{"formula": "monoclinic AsRuSe", "sg": "#4", "case": "substitutional carbon on the arsenic site (CAs) (site 1 of 2), 1 of 12 replaced", "xc": "r²SCAN+D3(BJ)-ATM", "remark": "doubtful: it includes the strain energy of another functional's geometry", "substitution energy E_sub [eV]": 3.92}
{"formula": "inverse Heusler Mn2CoGe", "sg": "F-43m", "case": "In substituting for Ge, 1 in 8", "xc": "PET-OMat-S (machine-learned potential)", "substitution energy E_sub [eV]": 1.69}
{"formula": "orthorhombic Au2SbSn2", "sg": "#36", "case": "substitutional lead on the tin site (PbSn) (next to 3 Au and 1 Sb), 1 of 12 replaced", "xc": "r²SCAN+rVV10", "remark": "doubtful: it includes the strain energy of another functional's geometry", "substitution energy E_sub [eV]": 0.05}
{"formula": "ZrVI6", "sg": "P-31m", "case": "Br substituting for I, 1 in 18", "xc": "rVV10", "remark": "not the ground state", "substitution energy E_sub [eV]": -0.42}
{"formula": "MgZn2S3", "sg": "P31m", "case": "As substituting for S (next to 4 Zn), 1 in 18", "xc": "MACE-MPA-0 (machine-learned potential)", "substitution energy E_sub [eV]": 2.05}
{"formula": "stannite-type CdCu2Se4Sn", "case": "substitutional vanadium on the copper site, 1 of 8 replaced", "xc": "DFT (r2SCAN)", "substitution energy E_sub [eV]": 0.32}
{"formula": "tetragonal CoIn5La", "sg": "#123", "case": "substitutional palladium on the cobalt site (PdCo), 1 of 4 replaced", "xc": "SevenNet-0 (machine-learned potential)", "substitution energy E_sub [eV]": -1.36}
{"formula": "monoclinic AlAs5Ga6P2", "sg": "#8", "case": "substitutional silicon on the gallium site (SiGa) (site 6 of 6), 1 of 12 replaced", "xc": "PET-OMAD-S (machine-learned potential)", "substitution energy E_sub [eV]": 0.59}
{"formula": "trigonal C3Nb3Ta2V", "sg": "#156", "case": "substitutional chromium on the vanadium site (Cr_V), 1 of 4 replaced", "xc": "GAM", "substitution energy E_sub [eV]": 0.91}
{"formula": "Bi2S2Se", "case": "Br substituting for Se in a sheet, 1 in 7", "xc": "DFT (r2SCAN)", "substitution energy E_sub [eV]": 0.24}
{"formula": "beta-CoGa", "case": "substitutional rhenium on the cobalt site (ReCo), 1 of 16 replaced", "xc": "DFT-PBEsol", "substitution energy E_sub [eV]": 1.40}
{"formula": "tetragonal Au3Ga4La2Zn", "sg": "#115", "case": "substitutional indium on the gallium site (InGa) (site 1 of 3), 1 of 16 replaced", "xc": "SOGGA", "remark": "doubtful: it includes the strain energy of another functional's geometry", "substitution energy E_sub [eV]": 0.40}